Computed values

PET-OMat-S (machine-learned potential) gives Fe3PtNi8 (space group Pmmm) (remark: without LO-TO splitting) a top zone-centre optical mode of 270 1/cm.
PBEsol predicts that monoclinic NiZr$_3$Si$_4$ (space group Pm, no. 6) (at 7.5 GPa) has a Fermi-level density of states of 0.555 states/eV per atom.
PET-OMat-S (machine-learned potential) predicts that orthorhombic Ge$_2$SiC (space group Pmm2, no. 25) (at 5 GPa) has an atomic volume of 16.3 Å³/atom.
rev-vdW-DF2 predicts that trigonal Ge$_2$Ti$_2$Te$_5$ (space group P-3m1, no. 164) has an atomic volume of 25.9 Å³/atom.